Q: What does hybrid DFT (HSE06) give for oxygen vacancy near the a-Al2O3/a-InGaZn4O7 interface (d = 0.7 Å from interface 1 into a-Al2O3, first shell 2 Al / 1 Zn) (remark: one site in one model; one charge is only metastable; includes a wider rearrangement of the stack; this method missed its lab check; includes rebonding)?
A: The Franck–Condon (vertical) transition level from charge 0 to +1, above Ev of a-InGaZn4O7 is 1.19 eV, the relaxation energy after the vertical transition from charge 0 to +1 is 1.29 eV and the configuration-coordinate difference ΔQ between the +1 and 0 charge states is 4.3 amu^½ Å.